Formula; Space group; Case; Functional; Remark; Result
Nb2CN; P-3m1; -; DFT-PBEsol; -; volume 10.6 Å³ per atom
PdSe2; Pa-3; neutral Se-on-Pd antisite, 24-atom cell; DFT-PBE; -; "average outward movement of the atoms coordinating the defect site 0.148 Å; maximum atomic displacement in the host lattice 0.149 Å"
MoWSeTe3; P3m1; neutral interstitial lithium atom, 24-atom supercell, elemental reference states; rev-vdW-DF2; -; defect formation enthalpy ΔH_f -0.36 eV
fluorite-type Sn2Pt; Fm-3m; (111) face, 3.7 Å thin film; AM05; doubtful: it includes the strain energy of another functional's geometry; specific surface energy 0.67 J/m^2